| Compound | Case | Method | Remark | Result |
|---|---|---|---|---|
| bare, unpassivated amorphous InGaZnO4 | surface In atom (bonded to 4 O, and to Cl of the adsorbate; 1.2 Å below the adsorbate-free surface's top heavy atom) beside intact adsorbed HfCl4, adsorption density 0.86 nm⁻² | PBEsol ΔSCF on r2SCAN+rVV10 geometries | its lab check passed, but had no case like this; one small patch, and a learned potential made the glass; its calibration, in a metal, may not carry over | In 3d5/2 core-level binding energy (CLBE, from the surface's pre-adsorption vacuum level, aligned to one measured peak) 450.49 eV |
| β-Si3N4 (0001) facet functionalized with NH2 at 6.0/nm² and NH at 6.0/nm² | In atom (in C2H6In; bonded to 2 C, and to 2 N of the surface) of the adsorbed product of the step N-H* + InMe3 → N-InMe2* + CH4, adsorption density 0.67 nm⁻² | PBEsol ΔSCF on r2SCAN+rVV10 geometries | its lab check passed, but had no case like this; its calibration, in a metal, may not carry over; the product may have lower forms | In 3d5/2 core-level binding energy (CLBE, from the surface's pre-adsorption vacuum level, aligned to one measured peak) 447.68 eV |
| InP(100)-(2×2), ending in P dimers with one H each | surface In atom (bonded to 4 P; 1.6 Å below the surface's top heavy atom; one of 8 alike) | HSE06 ΔSCF on r2SCAN+rVV10 geometries | its lab check passed, but had no case like this; its calibration, in a metal, may not carry over | In 3d5/2 XPS binding energy on the vacuum scale with single-line experimental calibration 449.05 eV |
| hydroxyl-terminated bixbyite In2O3(111) with 3.4 bridging OH groups per square nanometer | surface In atom (bonded to 5 O, and to S of the adsorbate; 1.6 Å below the adsorbate-free surface's top heavy atom) beside reacted EtSH (split into C2H5S (on In) and H (on O)), adsorption density 0.56 nm⁻² | PBEsol ΔSCF on r2SCAN+rVV10 geometries | its lab check passed, but had no case like this; its calibration, in a metal, may not carry over; other products may be lower | In 3d5/2 core-level binding energy (CLBE, from the surface's pre-adsorption vacuum level, aligned to one measured peak) 448.55 eV |